Computed values

| formula | system | theory | remark | Fermi level above the amorphous Si3N4 VBM at which charge states 0 and -1 have equal formation energy [eV] |
|---|---|---|---|---|
| a Si dangling bond (backed by three N) with added S near the interface of SiO2 on Si3N4 | 2.0 Å into the amorphous Si3N4 from interface 1 | r2SCAN | one site in one model; the glass itself may hold the carrier; a lower structure may be missing; the same calculation in HSE06 missed its lab check | 0.87 |